## Ta3WMo4N4 (tantalum tungsten molybdenum nitride) (space group P4mm), under biaxial strain of +0.75% in the (001) plane
GGA-PBEsol results
DOS within ~0.4 eV of EF: 0.324 states/eV per atom
strain energy per atom: 2.662 meV atom⁻¹
mean biaxial stress (tension positive): 4.768 GPa